Computed values

According to DFT-r2SCAN, Ca2Pd3Ga (R-3m) has an elastic constant (C11) of 160 GPa, an elastic constant (C12) of 57.1 GPa, an elastic constant (C13) of 63.4 GPa, an elastic constant (C33) of 172 GPa, an elastic constant (C44) of 23.3 GPa and an elastic constant (C14) of 5.6 GPa.
According to DFT-r2SCAN, A15 Nb3Ir has an elastic constant (C11) of 449 GPa, an elastic constant (C12) of 126 GPa and an elastic constant (C44) of 85.7 GPa.
At the r2SCAN+U level, V2Si2O7 (P-1) shows an elastic constant (C11) of 282 GPa, an elastic constant (C12) of 152 GPa, an elastic constant (C13) of 120 GPa, an elastic constant (C22) of 309 GPa, an elastic constant (C23) of 120 GPa and an elastic constant (C33) of 244 GPa.
At the r2SCAN+rVV10 level, GaTeF (Pm) shows an elastic constant (C46) of -1.6 GPa.
At the DFT-r2SCAN level, Ag5BiSe4 (C2/m) (remark: elastically unstable) shows an elastic constant (C11) of 103 GPa, an elastic constant (C12) of 38.0 GPa, an elastic constant (C13) of 52.3 GPa, an elastic constant (C22) of 46.8 GPa, an elastic constant (C23) of 27.8 GPa and an elastic constant (C33) of 65.5 GPa.
At the DFT-r2SCAN level, Co2AsP (P21/m) shows an elastic constant (C44) of 86.6 GPa, an elastic constant (C55) of 123 GPa, an elastic constant (C66) of 114 GPa, an elastic constant (C15) of -10.1 GPa, an elastic constant (C25) of -3.0 GPa and an elastic constant (C35) of 18.0 GPa.
According to DFT-r2SCAN, Ni3Ir (Pnma) has an elastic constant (C44) of 90.1 GPa, an elastic constant (C55) of 104 GPa and an elastic constant (C66) of 88.3 GPa.
At the DFT-r2SCAN level, SrZnHf2N4 (Cmcm) shows an elastic constant (C44) of 96.3 GPa, an elastic constant (C55) of 109 GPa and an elastic constant (C66) of 75.6 GPa.
According to DFT-r2SCAN, La2AgSi2 (C2/m) has an elastic constant (C46) of -4.8 GPa.
According to DFT-r2SCAN, K4V2O3(SO4)4 (P-1) has an elastic constant (C11) of 31.0 GPa, an elastic constant (C12) of 16.8 GPa, an elastic constant (C13) of 16.8 GPa, an elastic constant (C22) of 40.3 GPa, an elastic constant (C23) of 14.6 GPa and an elastic constant (C33) of 39.1 GPa.
At the DFT-r2SCAN level, Y2Ni2Al3 (C2/m) shows an elastic constant (C46) of -5.8 GPa.
At the DFT-r2SCAN level, LiMgAs (F-43m) shows an elastic constant (C11) of 103 GPa, an elastic constant (C12) of 24.3 GPa and an elastic constant (C44) of 41.9 GPa.
According to DFT-r2SCAN, BaAg3F12 (R-3c) (remark: elastically unstable) has an elastic constant (C11) of 39.6 GPa, an elastic constant (C12) of 26.6 GPa, an elastic constant (C13) of 7.5 GPa, an elastic constant (C33) of 41.7 GPa, an elastic constant (C44) of 0.1 GPa and an elastic constant (C14) of 5.1 GPa.
According to r2SCAN+U, Ni2MnV3(PO4)6 (P1) has an elastic constant (C45) of -4.3 GPa, an elastic constant (C46) of 0.4 GPa and an elastic constant (C56) of 10.0 GPa.
According to DFT-r2SCAN, Ca3Ag2Al9 (Immm) has an elastic constant (C44) of 58.7 GPa, an elastic constant (C55) of 43.3 GPa and an elastic constant (C66) of 64.5 GPa.
At the DFT-r2SCAN level, SrMgRh2Ge2 (P4mm) shows an elastic constant (C11) of 147 GPa, an elastic constant (C12) of 54.3 GPa, an elastic constant (C13) of 42.1 GPa, an elastic constant (C33) of 70.9 GPa, an elastic constant (C44) of 25.7 GPa and an elastic constant (C66) of 73.0 GPa.
According to r2SCAN+rVV10, copper indium ditelluride (CuInTe2) (Pmn21) has an elastic constant (C44) of 27.6 GPa, an elastic constant (C55) of 27.1 GPa and an elastic constant (C66) of 12.2 GPa.
According to r2SCAN+U, Ni5(PO4)2(P2O7)2 (P21/c) has an elastic constant (C46) of -6.8 GPa.
At the DFT-r2SCAN level, Sr2WO5 (C2/c) shows an elastic constant (C44) of 84.4 GPa, an elastic constant (C55) of 56.5 GPa, an elastic constant (C66) of 33.0 GPa, an elastic constant (C15) of 8.7 GPa, an elastic constant (C25) of -3.2 GPa and an elastic constant (C35) of -29.0 GPa.
At the r2SCAN+rVV10 level, Cu2HgGeTe2Se2 (C2) shows an elastic constant (C44) of 31.8 GPa, an elastic constant (C55) of 20.2 GPa, an elastic constant (C66) of 32.9 GPa, an elastic constant (C15) of -10.8 GPa, an elastic constant (C25) of 0.7 GPa and an elastic constant (C35) of 7.3 GPa.
According to r2SCAN+U, BaMn3(PO4)3 (Imma) has an elastic constant (C11) of 187 GPa, an elastic constant (C12) of 84.2 GPa, an elastic constant (C13) of 62.1 GPa, an elastic constant (C22) of 151 GPa, an elastic constant (C23) of 59.1 GPa and an elastic constant (C33) of 190 GPa.
According to r2SCAN+rVV10, K4TlI5 (I4/m) has an elastic constant (C16) of 6.8 GPa.
At the DFT-r2SCAN level, CaLa2Co2 (Cmmm) shows an elastic constant (C44) of 13.2 GPa, an elastic constant (C55) of 12.3 GPa and an elastic constant (C66) of 22.6 GPa.
According to DFT-r2SCAN, Ti2NiP5 (Pnma) has an elastic constant (C44) of 105 GPa, an elastic constant (C55) of 95.0 GPa and an elastic constant (C66) of 120 GPa.